Simulation summary

r2SCAN+rVV10 predicts that an isolated W adatom on W(110) with 0.25 ML of Pd substituted into the surface layer (remark: the added element's arrangement is assumed) has a distance to the nearest W atom (at the easiest hop's saddle) of 2.31 Å, a height above the clean surface's outermost atom (at the easiest hop's saddle) of 1.74 Å, a Bader charge (at the easiest hop's saddle) of 0.08 e and a magnitude of its Hirshfeld spin moment (at the easiest hop's saddle) of 0.00 μB.